r2SCAN+rVV10 gives Cl<sub>5</sub>Hg<sub>2</sub>Li (P1) a NN Hg–Cl separation of 2.30 Å and a NN Li–Cl separation of 2.49 Å. DFT-r2SCAN predicts that ThRu4P12 (Im-3) has a bulk modulus K of 178 GPa.